a-InGaZnO (In:Ga:Zn = 2:1:3), In atom (neighbours O at 2.04, 2.15, 2.22 and 2.24 Å; H at 1.78 Å; nearest metal Ga at 3.07 Å; 1.78 Å from the defect) at an O vacancy holding one H (charge -1; as H on metal; the missing O was bonded to 2 In and 1 Ga; nearest metals In at 1.9 Å, Ga at 1.9 Å, In at 2.4 Å, Zn at 2.6 Å and Zn at 3.3 Å) | r²SCAN ΔSCF (remark: not checked against measurements; a learned potential made the glass; it may ionize in a larger cell; metals trap two of the electrons, and in HSE06 such forms are almost never as stable as charge +1; without the cell's charged background, about 0.2 eV higher per unit of positive charge) | core-level In 3d binding-energy shift (relative to its element's mean in the defect-free film) -0.37 eV